DFT results

Q: What does r2SCAN give for an excess Ru atom in non-crystalline In2O3 (charge +4, mean over cells) (remark: a learned potential made the glass; charge or spin leaves the guest in some cells; an electronic state is unsure)?
A: The Bader charge of Ru (at the start of migration) is 1.93 e, the net spin moment (at the start of migration) is 2 μB, the distance from Ru to its nearest atom (at the start of migration) is 1.89 Å and the strain energy of the glass (at the start of migration) is 7.25 eV.